Calculated properties

[EAM (force field)] PtAgCuAl (space group No. 47), (001) biaxial strain, ε = +1.6% (remark: doubtful: it relaxed to a cell whose proportions differ from the given one's by over 8%): volume per atom = 14.8 Å3/atom
[PBEsol] BaPbGa4O8 (space group No. 6): volume per atom = 15.5 Å3/atom
[PET-MAD-S 1.6 (machine-learned potential)] YRu3Si2 (space group P6/mmm), -1% biaxial strain in the (10-10) plane: volume per atom = 15.7 Å3/atom
[MACE-MPA-0 (machine-learned potential)] Sc3S (space group No. 63), uniaxial strain ∥ [010]: -3%: volume per atom = 20.0 Å3/atom